Calculated properties

compound & space group & method & result \\
\hline
intermetallic NiPt$_{2}$ & I4/mmm, No. 139 & DFT (r2SCAN) & V$_{zz}$(Pt) 2.21 ×10²¹ V/m²; η$_{Q}$(Pt) 0.00 \\
Ca2Pd3PtSn4 & P-4m2 & DFT (r2SCAN) & V$_{zz}$(Pt) 3.95 ×10²¹ V/m²; η$_{Q}$(Pt) 0.00 \\
intermetallic Mg$_{4}$Pd$_{2}$PtAu & R$\bar{3}$m, No. 166 & DFT (r2SCAN) & V$_{zz}$(Au) 1.20 ×10²¹ V/m²; η$_{Q}$(Au) 0.00; Au quadrupolar coupling magnitude 15.9 MHz; frequency of the uppermost Au NQR line 7.93 MHz \\
gold scandium oxide AuScO$_{2}$ & R$\bar{3}$m, No. 166 & DFT (r2SCAN) & V$_{zz}$(Au) -28.0 ×10²¹ V/m²; η$_{Q}$(Au) 0.00; Au quadrupolar coupling magnitude 370 MHz; frequency of the uppermost Au NQR line 185 MHz \\
lanthanum magnesium iridium silicide LaMgIrSi$_{2}$ & I$\bar{4}$m2, No. 119 & DFT (r2SCAN) & V$_{zz}$(La) -0.68 ×10²¹ V/m²; La quadrupolar coupling magnitude 3.39 MHz; frequency of the uppermost La NQR line 0.727 MHz \\
Ca5GaAl2 & I4/mcm & DFT (r2SCAN) & V$_{zz}$(Ga) 2.26 ×10²¹ V/m²; η$_{Q}$(Ga) 0.00; Ga quadrupolar coupling magnitude 9.36 MHz; frequency of the uppermost Ga NQR line 4.68 MHz; V$_{zz}$(Al) -2.60 ×10²¹ V/m²; η$_{Q}$(Al) 0.11 \\
KAuPSeS$_{2}$ & C2/m, No. 12 & r2SCAN+rVV10 & V$_{zz}$(Au) -50.4 ×10²¹ V/m²; η$_{Q}$(Au) 0.12 \\
intermetallic ScHf$_{2}$Pt$_{3}$ & Pmmn, No. 59 & DFT (r2SCAN) & V$_{zz}$(Hf) -3.04 ×10²¹ V/m²; η$_{Q}$(Hf) 0.40 \\
lanthanum platinum silver antimonide La$_{2}$Pt$_{4}$AgSb$_{3}$ & P$\bar{4}$m2, No. 115 & DFT (r2SCAN) & V$_{zz}$(La) -0.04 ×10²¹ V/m²; η$_{Q}$(La) 0.79; La quadrupolar coupling magnitude 0.204 MHz; frequency of the uppermost La NQR line 0.041 MHz \\
orthorhombic bismuth manganese trioxide & - & r2SCAN+U & V$_{zz}$(Bi) -11.6 ×10²¹ V/m²; η$_{Q}$(Bi) 0.45; Bi quadrupolar coupling magnitude 118 MHz; frequency of the uppermost Bi NQR line 19.3 MHz; V$_{zz}$(Mn) -0.92 ×10²¹ V/m²; η$_{Q}$(Mn) 0.66 \\
intermetallic Y$_{4}$Pt$_{2}$Ga$_{5}$ & P2/m, No. 10 & DFT (r2SCAN) & V$_{zz}$(Pt) 40.2 ×10²¹ V/m²; η$_{Q}$(Pt) 0.22 \\
intermetallic Sr$_{2}$Ir$_{2}$Zn & Immm, No. 71 & DFT (r2SCAN) & V$_{zz}$(Ir) -18.7 ×10²¹ V/m²; η$_{Q}$(Ir) 0.77 \\